PET-MAD-S 1.6 (machine-learned potential) gives the Ca4BiTe2I (100) surface (I4/mmm) (9.5 Å thick) a surface energy of 0.35 J m-2.
BEEF-vdW gives the Pt3Au2Cu4 (100) surface (C2/m) (12.0 Å thick) (remark: doubtful: it includes the strain energy of another functional's geometry) a surface energy of 1.45 J m-2.
optPBE-vdW gives the TiCoNi2Al2 (010) surface (Cmmm) (18.6 Å thick) (remark: doubtful: it includes the strain energy of another functional's geometry) a surface energy of 1.42 J m-2.
HSE gives the PtFeO2 (11-20) surface (R-3m) (6.9 Å thick) (remark: doubtful: it includes the strain energy of another functional's geometry) a surface energy of 1.19 J m-2.
LDA+U gives the SrCaTi2O6 (100) surface (I-42m) (5.4 Å thick) (remark: doubtful: it includes the strain energy of another functional's geometry) a surface energy of 1.29 J m-2.
Stillinger-Weber (force field) gives the ordered ZnSe0.4Te0.6 (100) surface (Imm2) (8.3 Å thick) a surface energy of 0.78 J m-2.
SevenNet-l3i5 (machine-learned potential) predicts that the TaV5W6 (001) surface (Immm) (6.5 Å thick) has a surface energy of 3.50 J m-2.
HSE gives the SrRuP (100) surface (P4/nmm) (10.0 Å thick) (remark: doubtful: it includes the strain energy of another functional's geometry) a surface energy of 1.23 J m-2.
PET-OMAD-S (machine-learned potential) predicts that the TiMoSi4 (110) surface (C2/m) (10.1 Å thick) has a surface energy of 1.76 J m-2.
HSE predicts that the BaMgAsF (100) surface (P4/nmm) (10.9 Å thick) has a surface energy of 0.77 J m-2.
HSE predicts that the Ba2SrZn2Ga2 (11-20) surface (R-3m) (6.7 Å thick) (remark: doubtful: it includes the strain energy of another functional's geometry) has a surface energy of 0.60 J m-2.
PBEsol+SOC gives the CoNiB (010) surface (Fdd2) (4.6 Å thick) a surface energy of 2.63 J m-2.
HSE gives the HfNb2Sn (010) surface (P21/m) (7.2 Å thick) (remark: doubtful: it includes the strain energy of another functional's geometry) a surface energy of 2.17 J m-2.
r2SCAN+D3(BJ)-ATM+SOC gives the YAuSi (11-20) surface (P63mc) (10.6 Å thick) (remark: doubtful) a surface energy of 1.71 J m-2.
GGA-PBEsol gives the Sr4PbS5 (100) surface (I4/mmm) (8.4 Å thick) a surface energy of 0.78 J m-2.
r²SCAN gives the CoAg3Cu2 (100) surface (C2/m) (4.1 Å thick) a surface energy of 1.34 J m-2.
LDA gives the NbRh3 (111) surface (Pm-3m) (6.7 Å thick) (remark: doubtful: it includes the strain energy of another functional's geometry) a surface energy of 2.84 J m-2.
WC gives the Cs2LuAgF6 (110) surface (Fm-3m) (6.4 Å thick) (remark: doubtful: it includes the strain energy of another functional's geometry) a surface energy of 0.31 J m-2.
r²SCAN gives the Au6Ag5Sn (010) surface (C2/m) (8.7 Å thick) a surface energy of 0.99 J m-2.
GGA-PBEsol predicts that the (001) surface of Sc2InN3 (Pmmn) (9.6 Å film) has a surface energy of 1.85 J m-2.
WC predicts that the Fe2CoNi3 (010) surface (Cmmm) (20.9 Å thick) (remark: doubtful: it includes the strain energy of another functional's geometry) has a surface energy of 2.95 J m-2.
HSEsol gives the (100) surface of Pd8SbP2 (C2/m) (7.1 Å film) (remark: doubtful: it includes the strain energy of another functional's geometry) a surface energy of 1.30 J m-2.
r2SCAN+rVV10 gives the IrNiSn4 (101) surface (P4/mmm) (3.6 Å thick) a surface energy of 0.99 J m-2.
MACE-MPA-0 (machine-learned potential) predicts that the AgSO4 (100) surface (I-4) (8.8 Å thick) has a surface energy of 0.05 J m-2.
LDA (VWN) gives the LuPb2 (100) surface (I4/mmm) (9.6 Å thick) (remark: doubtful: it includes the strain energy of another functional's geometry) a surface energy of 0.92 J m-2.
GGA-PBEsol gives the (11-20) surface of YTlSSe (P63mc) (6.0 Å film) a surface energy of 0.68 J m-2.
HSE gives the GaBN2 (11-20) surface (P3m1) (5.7 Å thick) a surface energy of 0.11 J m-2.
r²SCAN gives the Mn2SnF6 (11-20) surface (P-31m) (11.1 Å thick) a surface energy of 0.30 J m-2.
HSE predicts that the Na4AgCl5 (11-20) surface (R-3m) (5.9 Å thick) (remark: doubtful: it includes the strain energy of another functional's geometry) has a surface energy of 0.32 J m-2.
PET-MAD-S 1.6 (machine-learned potential) gives the (10-10) surface of GaBiTe2 (R-3m) (7.6 Å film) a surface energy of 0.35 J m-2.
HSE gives the Zr3Ni2Si4 (110) surface (C2/m) (10.8 Å thick) (remark: doubtful: it includes the strain energy of another functional's geometry) a surface energy of 1.96 J m-2.
r2SCAN+SOC gives the Rh5Sn (010) surface (Cmmm) (17.4 Å thick) (remark: doubtful: it includes the strain energy of another functional's geometry) a surface energy of 2.61 J m-2.